Co2RhBr8 (C2/m)
functional: r2SCAN+U+rVV10
net moment: 0.0 μB per atom